ωB97X-D3(BJ) run on gaseous CrCp(CO)(NO)⁺, doublet, cation of: carbonyl(cyclopentadienyl)(nitrosyl)chromium (remark: a ground state's spin is unsure) finished: Hirshfeld charge on the Cr atom = 0.56 e, Hirshfeld charge on the cyclopentadienyl ligand = 0.29 e, Hirshfeld charge on the carbonyl ligand = 0.20 e, Hirshfeld charge on the nitrosyl ligand = -0.05 e, Hirshfeld spin population on the Cr atom = 2.03, Hirshfeld spin population on the cyclopentadienyl ligand = -0.03